Simulation summary

Within GW (G0W0 from PBE), SbTeCl in P6₃mc is found to have a calculated direct band gap of 1.460 eV.